Calculated properties

We ran SOGGA11 on Zr5Al (space group Cmmm) (remark: doubtful: the average over energy may be far from the value at the Fermi level itself, and can even change the other way) and found that its DOS near EF (about ±0.2 eV) is 1.140 states/eV per atom.
We ran AM05 on TiMoCu (space group P4/nmm) and found that its DOS near EF (about ±0.2 eV) is 0.520 states/eV per atom.
We ran rev-vdW-DF2 on VTaC2 (space group R-3m) and found that its DOS near EF (about ±0.2 eV) is 0.411 states/eV per atom and its Fermi velocity averaged over the Fermi surface is 4.852 10⁵ m/s.
We ran SCAN+rVV10 on HfZrO (space group P3m1) and found that its DOS near EF (about ±0.2 eV) is 0.239 states/eV per atom and its Fermi velocity averaged over the Fermi surface is 6.486 10⁵ m/s.
When SrMo2Si2C (space group P4/mmm) is calculated with SOGGA11, the DOS near EF (about ±0.2 eV) is 0.506 states/eV per atom, the Voigt–Reuss–Hill shear modulus is 91.80 GPa, the aggregate Young's modulus Y (VRH) is 221.8 GPa, the elastic constant C11 is 324.8 GPa, the elastic constant C12 is 79.34 GPa and the elastic constant C13 is 52.22 GPa.
We ran r2SCAN meta-GGA on V5Pt3 (space group P-4m2) and found that its DOS near EF (about ±0.2 eV) is 1.397 states/eV per atom.
We ran GGA-PBEsol on Ta2Si3C5 (space group P3m1) and found that its DOS near EF (about ±0.2 eV) is 0.308 states/eV per atom, its Voigt–Reuss–Hill shear modulus is 107.8 GPa, its aggregate Young's modulus Y (VRH) is 276.2 GPa, its elastic constant C11 is 408.5 GPa, its elastic constant C12 is 119.5 GPa and its elastic constant C13 is 110.8 GPa.
When Ca2RuIrGaSi (space group Pmm2) (+4.5% shear strain between [010] and [100]) is calculated with GGA-PBEsol, the DOS near EF (about ±0.2 eV) is 0.319 states/eV per atom, the E(ε) − E(0) is 9.628 meV/atom and the stress in shear is 3.392 GPa.
When Al2WMo (space group P4mm) is calculated with DFT-LDA, the DOS near EF (about ±0.2 eV) is 0.471 states/eV per atom and the Fermi velocity averaged over the Fermi surface is 4.578 10⁵ m/s.
We ran GGA-PBEsol on Ta4NbW (space group C2/m) (+1.6% biaxial strain in the (010) plane, other dimensions held) and found that its DOS near EF (about ±0.2 eV) is 1.177 states/eV per atom, its E(ε) − E(0) is 12.74 meV/atom and its average in-plane stress (tensile positive) is 7.130 GPa.
When SrAuCuGe2 (space group I-4m2) (+2.25% biaxial strain in the (001) plane) is calculated with HSE12, the DOS near EF (about ±0.2 eV) is 0.268 states/eV per atom, the E(ε) − E(0) is 7.674 meV/atom and the average in-plane stress (tensile positive) is 2.653 GPa.
When CrNb (space group Pm-3m) (on the lattice of TiNb) is calculated with MS2, the DOS near EF (about ±0.2 eV) is 1.191 states/eV per atom, the Fermi velocity averaged over the Fermi surface is 3.910 10⁵ m/s, the spin polarization near the Fermi level is -74.17 % and the largest atomic spin magnetic moment is 1.378 μB.
When Hf5Mo (space group Cmmm) (on the lattice of Ta5Mo) is calculated with GGA-PBEsol, the DOS near EF (about ±0.2 eV) is 1.163 states/eV per atom.
We ran DFT-LDA on Mo5Pt3 (space group Cmmm) (on the lattice of Nb5Pt3) and found that its DOS near EF (about ±0.2 eV) is 1.079 states/eV per atom.
We ran r2SCAN meta-GGA on HfTiSi (space group P4/nmm) (+2.4% uniaxial strain along [110]) and found that its DOS near EF (about ±0.2 eV) is 0.770 states/eV per atom, its E(ε) − E(0) is 6.238 meV/atom and its uniaxial normal stress (compression negative) is 5.058 GPa.
When Mo2IrRh (space group P4/mmm) is calculated with GGA-PBEsol, the DOS near EF (about ±0.2 eV) is 0.531 states/eV per atom, the Fermi velocity averaged over the Fermi surface is 6.819 10⁵ m/s, the Voigt–Reuss–Hill shear modulus is 183.8 GPa, the aggregate Young's modulus Y (VRH) is 462.5 GPa, the elastic constant C11 is 466.2 GPa and the elastic constant C12 is 271.7 GPa.